Task: estimate the r²SCAN+rVV10//rev-vdW-DF2 result for N2* → 2 N* on F-precovered Rh(111) (11.9 F/nm²) (surface cell area 1.01 nm²) (remark: the same calculation in rev-vdW-DF2 missed its lab check on clean surfaces' barriers; the layer rearranges into a higher form than its reference, and a lower one may exist; the slab's lower magnetic state isn't used).
Answer: activation barrier relative to the adsorbed reactant 4.58 eV, transition-state energy relative to the separately adsorbed products 3.15 eV, apparent activation barrier, referenced to the gas-phase reactant 3.95 eV and ΔE_a,app (covered − clean), with gas-phase reference states 2.50 eV

Q: What does PBEsol give for ZnO (wurtzite), Mg content 58.3% of cation sites (unstressed, one Mg28Zn20O48 SQS, +P to −P along the lowest unconstrained path located, 48 f.u. switched) (remark: not checked against measurements; its saddle is one of uniform reversal)?
A: The transition-state energy for polarization switching, relative to the initial polar state is 26.4 meV per formula unit.

Q: What does PBEsol ΔSCF on r²SCAN+rVV10 geometries give for a Si atom (in C2H6Si; bonded to 2 C, and to 3 Co of the surface) of reacted SiMe3Cl (split into C2H6Si (on Co), CH3 (on Co) and Cl (on Co)) on uncovered (0001) face of cobalt (adsorbed at a surface density of 1.19 × 10¹⁴ per cm²) (remark: not checked against measurements; other products may be lower)?
A: The Si 2p3/2 core-level shift (CLS) referenced to Si with 3 C and one Cl as neighbors in the free chlorotrimethylsilane molecule, with the adsorbate-free substrate's work function added is -2.44 eV.

Q: What does r²SCAN on r²SCAN+rVV10 geometries give for bare Mo(110)?
A: The electron work function is 4.63 eV.

Task: estimate the r²SCAN+rVV10 result for the ligand transfer F* + AlCl(CH3)2 → CH3* + AlFCl(CH3), which hands CH3 to a top Al atom (originally bonded to 5 F) on amorphous AlF3 (1.39 nm² cell) (remark: one site of one small amorphous model).
Answer: transition-state Bader charge of the reacting F atom -0.92 e and transition-state Bader charge of the reacting C atom -0.71 e

Task: estimate the r²SCAN-D4//rev-vdW-DF2 result for solid Mo(iPr-guan)(C3H7N)Cl3 (C3H7N has SMILES CC(C)[N-2]) (molecular crystal, space group P-1, 2 formula units per primitive cell, hypothetical packing copied from the W analogue, an ordered model of a disordered crystal) (remark: the same calculation in rev-vdW-DF2 missed its lab check on differences between like compounds).
Answer: electronic sublimation energy (no vibrational corrections) 131.4 kJ mol⁻¹, Δ_subH at 298 K (approximated by static Δ_subE − 2RT) 126.5 kJ mol⁻¹ and DFT-D4 dispersion term in the electronic sublimation energy 71.9 kJ mol⁻¹

Task: estimate the ωB97M-V/SMD//B3LYP-D4 result for the first transition state in the aqueous cleavage of the Si-O bond of Si(OSi(OH)3)2(OH)-OSi(OH)3 (a cluster model of SiO2) by HF with H3O⁺ (3 further explicit waters, etchant at 1 mol/L, its parts already together, associative path; at this point: Si-F forms and H transfer).
Answer: Wiberg index of the scissile Si–O bond to the leaving group 0.68, IAO charge on the central Si atom 1.93 e, intrinsic atomic orbital (IAO) charge of the departing oxygen -1.01 e and Si-F Wiberg bond order (forming bond) 0.25

Task: estimate the TASK result for tin substituting for indium together with added hydrogen near the amorphous HfO2/amorphous In2O3 interface (3.0 Å deep in a-In2O3, measured from interface 1) (remark: one site in one model; shallow levels aren't counted; includes a wider rearrangement of the stack).
Answer: stable charge state at the VBM of amorphous In2O3 4 e and defect charge state with the Fermi level at the conduction band edge of amorphous In2O3 2 e